1. Ag4ZrS4 (space group I-42m): r2SCAN meta-GGA electron effective mass in the ab plane 0.45 mₑ, c-axis electron effective mass 0.62 mₑ
2. Ca2MnS3 (space group Pnma): r2SCAN meta-GGA electron effective mass along b 0.56 mₑ, electron effective mass along a 0.83 mₑ, c-axis electron effective mass 1.3 mₑ
3. MnCrSnO6 (space group P42nm): r²SCAN+U electron effective mass in the ab plane 11 mₑ
4. Ag2CuZnF6 (space group P2_1/c): r2SCAN meta-GGA electron effective mass along b 19 mₑ, electron effective mass along a 19 mₑ
5. KNiCl3 (space group P63cm): r²SCAN+U c-axis electron effective mass 42 mₑ
6. monoclinic UMo5O16: r²SCAN+U electron effective mass along b 26 mₑ
7. Ca2ZrS4 (space group Pbam): r2SCAN meta-GGA c-axis electron effective mass 0.34 mₑ, electron effective mass along a 1.4 mₑ, electron effective mass along b 8.5 mₑ
8. C6H6N4NiS2 (space group P2_12_12_1): r²SCAN+rVV10 c-axis electron effective mass 24 mₑ, electron effective mass along a 35 mₑ